Simulation summary

Calculations on Ta4NbC5 (space group C2/m) with PET-OMat-S (machine-learned potential) yield a volume of 11.3 Å^3/atom.
With PBE+D3, we obtain for the neutral point defect V_Al (site 2 of 4) in InAlP2 (space group R3m) (48-atom simulation cell, with respect to the elemental phases) (remark: doubtful: it includes the strain energy of another functional's geometry) an E_form of 4.96 eV.
With DFT-PBEsol, we obtain for a neutral Cu-on-P antisite in MgCuP (space group Pnma) (24-atom cell) an average outward breathing displacement of the defect's nearest neighbours of -0.004 angstrom and a maximum displacement of a host atom from its unrelaxed position of 0.163 angstrom.
Calculations on the (110) zinc-blende AlAs surface (space group F-43m) (18.1 Å thick film) with HSE06@PBE yield an ionization potential (IP) of 5.74 eV. As measured, AlAs (F-43m) has an ionisation energy of 6 eV.
Calculations on a neutral Sn vacancy (site 1 of 2) in Sn3N4 (space group P31c) (28-atom cell, N-rich) with MACE-MPA-0 (machine-learned potential) yield an E_form of 7.71 eV.
With HSE06@PBE, we obtain for the (11-20) PbCdSSe surface (space group P3m1) (6.1 Å thick film) an electron affinity χ of 3.53 eV.
Calculations on the (11-20) Cd5S3Se2 surface (space group R3m) (6.4 Å thick film) with revPBE+D3 (remark: doubtful: it includes the strain energy of another functional's geometry) yield an E_surf of 0.56 J/m².
With DFT (LDA), we obtain for the (100) surface of W3Ge2Si4 (space group C2/m) (5.9 Å film) an E_vac − EF of 5.12 eV.
Calculations on a freestanding sheet of NiPtO4 (space group P2/m) (number of layers: 2) with rev-vdW-DF2 yield a calculated minimum direct band gap of 0.479 eV.
Calculations on a freestanding sheet of SnPtS4 (space group C2/m) (number of layers: 3) with rev-vdW-DF2 yield an average nearest-neighbour interatomic distance of 2.436 angstrom, a geometric thickness (center to center of the outermost atoms) of 13.96 angstrom and an average interlayer spacing of 5.566 angstrom.
Calculations on the neutral point defect V_Ti in ZrTiNO (space group R3m) (28-atom simulation cell, with respect to the elemental phases) with DFT (LDA) (remark: doubtful: it includes the strain energy of another functional's geometry) yield an E_form of 1.73 eV.
Calculations on SnGe4STe4 (space group Cm) with PET-OMat-S (machine-learned potential) (remark: without LO-TO splitting) yield a highest optical phonon frequency at Γ of 235 cm⁻¹.